Simulation summary

PBEsol predicts that ordered Al₀.₅Ga₁.₅O₃ [R3] (under biaxial strain of +3% in the (0001) plane, other dimensions fixed) has a hole effective mass (harmonic mean over directions) of 1.616 m_0.
PBE gives BrClLiNa [R3m] (-2.25% [0001] uniaxial strain, lateral dimensions fixed) (remark: doubtful) a hole effective mass (harmonic mean over directions) of 1.054 m_0.